Q: What does HSE06 give for Cd(Zn) (6-fold site) in YNiZn4 in P-6m2 (on 1 of 24 sublattice sites)?
A: The substitutional energy is 0.47 eV.

Task: estimate the r2SCAN+D3(BJ)-ATM result for B(C) in Hf3CSb in Cmcm (on 1 of 6 sublattice sites).
Answer: substitutional energy 0.71 eV

Task: estimate the HSE06 result for N(O) in YCu6O8 in Fm-3m (on 1 of 32 sublattice sites) (remark: doubtful: it includes the strain energy of another functional's geometry).
Answer: substitutional energy 3.61 eV

Q: What does PET-OMAD-S (machine-learned potential) give for Sn(Ge) (site 2 of 3) in LaYRh2Ge4 in C2/m (on 1 of 16 sublattice sites)?
A: The substitutional energy is 0.42 eV.

Q: What does PBEsol give for Ni(As) (site 1 of 2) in Sc4As3Te in P6_3/mmc (on 1 of 18 sublattice sites)?
A: The substitutional energy is 3.53 eV.

Q: What does r2SCAN give for In substituting for Al (6-fold site) in Pt2Al3 in P-3m1 (1 in 27) (remark: doubtful)?
A: The substitutional energy is 1.45 eV.

Task: estimate the r2SCAN result for Pt(Pd) in La2Pd2Pb in P4/mbm (on 1 of 12 sublattice sites).
Answer: substitutional energy -0.68 eV

Q: What does MACE-MPA-0 (machine-learned potential) give for S substituting for N (next to 1 Al, 1 Ge and 2 Mg) in MgAl2GeN4 in Pm (1 in 16)?
A: The substitutional energy is 2.08 eV.

Q: What does BEEF-vdW give for Pt(Au) in TiAu2Cu in P4/mmm (on 1 of 16 sublattice sites) (remark: doubtful: it includes the strain energy of another functional's geometry)?
A: The substitutional energy is -0.83 eV.

Q: What does r2SCAN+rVV10+SOC give for As(Se) in BaAg2GeSe4 in I222 (on 1 of 16 sublattice sites) (remark: doubtful: it includes the strain energy of another functional's geometry)?
A: The substitutional energy is 1.40 eV.

Task: estimate the HSE06 result for Si(Ge) in K2Cu2GeS4 in P2/c (on 1 of 4 sublattice sites) (remark: doubtful: it includes the strain energy of another functional's geometry).
Answer: substitutional energy -1.07 eV

Q: What does r2SCAN-L give for Mg substituting for Na in NaInGe in F-43m (1 in 8) (remark: doubtful: it includes the strain energy of another functional's geometry)?
A: The substitutional energy is 0.52 eV.